Task: estimate the HSE06 on r2SCAN geometries result for β-phase Ga2O3 (C2/m) at a doping level of 3.2×10²¹ cm⁻³ (Se substituting for 5.56% of the O atoms) (periodic array of neutral dopants, site next to 3 Ga (1 tetrahedral), undoped r2SCAN lattice, no SOC) (remark: not checked against measurements; the valence band edge is ill-defined).
Answer: computed mean energy of the second-lowest impurity band in the gap (above the valence band edge) 0.94 eV, computed bottom of the second-lowest impurity band in the gap (above the valence band edge) 0.69 eV, computed top of the second-lowest impurity band in the gap (above the valence band edge) 1.14 eV, filling of the second-lowest impurity band in the gap 100 %, share on Se of the second-lowest impurity band in the gap 39 % and share on Se's neighbors of the second-lowest impurity band in the gap 12 %